First-principles data

Task: estimate the r2SCAN+rVV10 result for hydroxylated monoclinic HfO2(001), with 7.6 bridging OH per nm², after replacing 0.9 OH per nm² by Br (1.05 nm² cell) (remark: from a provisional projection).
Answer: average Br–Hf ICOHP of added Br bonded to 1 Hf -2.80 eV and mean bromine–hafnium bond order (ICOBI) for added bromine bound to 1 Hf 0.48